DFT-r2SCAN predicts that Na₂PdCl₄ (P4/ncc) has a DOS effective mass md* of the conduction band of 1.8 m₀, an effective conduction band density of states (300 K) of 5.9e+19 cm^-3, a CB1–CB2 separation of 0.05 eV, a hole eff. mass of 2.4 m₀, a hole density-of-states effective mass of 11 m₀ and a NV (300 K) of 8.7e+20 cm^-3.